First-principles data

## YRhB<sub>4</sub> (Cmmm)
r2SCAN, quasi-harmonic to first order results
r²SCAN linear thermal expansion coefficient α<sub>c</sub> at 300 K: 9.5 ppm/°C